{"compound": "Ti(OMe)4 adsorbed on Si(100)-(2×1), with one OH and one H on each dimer, and every OH on the same side of the row", "system": "coverage 0.85 per nm², reacted: TiC4H13O5 (with OH from the surface, on Si)", "method": "ωB97M-V//r2SCAN+rVV10", "remark": "not checked against measurements; counts from the monomer, though the vapour can be largely dimers; other products may be lower", "reactive adsorption energy from the gas (negative if exothermic) [eV]": -1.18}
{"compound": "Ta(NtBu)(NMe2)3 adsorbed on α-cristobalite SiO2(101) with 4.9 single silanols per nm²", "system": "coverage 0.61 per nm², reacted: TaC10H29N4 (with H2 from the surface, on O)", "method": "r2SCAN+rVV10", "remark": "this method missed its lab check; other products may be lower", "reactive adsorption energy from the gas (negative if exothermic) [eV]": -2.77}